Computed values

Compound, Symmetry, Case, Method, Remark, net spin moment [μ_B/atom]
CdCrIO₆ (112̄0), P312, 5.1-Å-thick slab, HSE, not the ground state, 0.1